Task: estimate the r²SCAN result for Zr5Cu2Al [I4/mmm].
Answer: density of states within about 0.2 eV of the Fermi level 0.764 states/eV per atom

Task: estimate the optB88-vdW result for Sc5Ru4Rh(110) [P4/mmm] (4.5 Å thick film).
Answer: density of states within about 0.2 eV of the Fermi level 0.790 states/eV per atom

Task: estimate the SG4 result for iron disilicide(101) [P4/mmm] (11.9 Å thick film).
Answer: density of states within about 0.2 eV of the Fermi level 0.369 states/eV per atom

Task: estimate the BEEF-vdW result for Mg2Rh3In(010) [Cmmm] (13.2 Å thick film).
Answer: density of states within about 0.2 eV of the Fermi level 0.528 states/eV per atom